DFT (PBEsol) gives the (11$\bar{2}$0) face of trigonal ordered Hg$_{0.5}$Zn$_{0.5}$S$_{0.5}$Se$_{0.5}$ (P3m1) (4.0 Å thick film) a VBM depth below vacuum of 5.92 eV. optB88-vdW gives a 2D slab of rhombohedral PdPtSTe (R3m) (layer count 4) an electronic density of states near the Fermi level (within about 0.2 eV) of 0.606 states/eV per atom. DFT (PBE) predicts that the (11-20) surface of In3PAsSb (P3m1) (6.5 Å film) has a VBM depth below vacuum of 4.78 eV. LDA (VWN) gives the (111) face of cubic Ni (Fm$\bar{3}$m) (12.2 Å thick film) an electronic density of states near the Fermi level (within about 0.2 eV) of 1.880 states/eV per atom, a spin polarization around the Fermi energy of -80.95 % and a maximum atom-resolved spin moment of 0.700 μB.